Computed values

We ran optB88-vdW on the point defect Si_Ga in ordered Ga0.5Al0.5As (space group P-3m1) (1/9 substitution) and found that its D(E) averaged from about 0.4 eV below to about 0.4 eV above EF is 0.367 states/eV per atom.

We ran MACE-MPA-0 (machine-learned potential) on NbRuAu (space group Cmcm) and found that its formation enthalpy is -0.11 eV per atom.

We ran vdW-DF-cx on the point defect Cl_O (next to 2 Ir and 1 Ru) in RuIrO4 (space group Cmmm) (1/16 substitution) and found that its D(E) averaged from about 0.4 eV below to about 0.4 eV above EF is 0.526 states/eV per atom.

We ran LDA on the neutral point defect Sn_i in MgZr6Sn (space group P-6m2) (24-atom supercell, elemental reference states) (remark: doubtful: it includes the strain energy of another functional's geometry) and found that its ΔEf is 1.59 eV.

We ran r2SCAN on the (001) surface of CaZn3Ge2 (space group C2/m) (13.5 Å film) and found that its γ_surf is 0.66 J/m².

We ran optPBE-vdW on a neutral Fe vacancy in ZrFe6Ge6 (space group P6/mmm) (39-atom cell, from the pure elements) (remark: not the ground state; doubtful: it includes the strain energy of another functional's geometry) and found that its ΔEf is 0.21 eV.

When Ba2AgGa4Ge3 (space group P-4m2) is calculated with MS-B86bl, the D(E) averaged from about 0.4 eV below to about 0.4 eV above EF is 0.354 states/eV per atom.

We ran r2SCAN+SOC on the (010) surface of Ba2Pt2In (space group C2/c) (9.3 Å film) and found that its electron work function is 2.64 eV.

We ran r2SCAN on the neutral point defect V_H (site 2 of 2) in CaH2ZnSiO5 (space group Cc) (simulation box of 40 atoms) and found that its calculated largest energy gap near the Fermi level is 3.264 eV and its calculated electronic gap between occupied and empty levels is 0.938 eV.

We ran r2SCAN on Cu substituting for Mg in MgZn3O4 (space group Cmcm) (1 in 4) and found that its net spin magnetic moment per cell is 1 μB and its maximum site-projected spin moment is 0.668 μB.

In experiments on undoped CdTe (phase not stated), the band gap is 1.5 eV (rounded value). When the point defect Mg_Cd (site 2 of 2) in CdTe (cadmium telluride) (space group Pmmn) (1/12 substitution) is calculated with r2SCAN+D4, the calculated largest energy gap near the Fermi level is 1.385 eV and the calculated electronic gap between occupied and empty levels is 1.385 eV.

When the (100) face of Sc5NO5 (space group C2/m) (14.0 Å thick film) is calculated with HISS, the electron work function is 2.51 eV.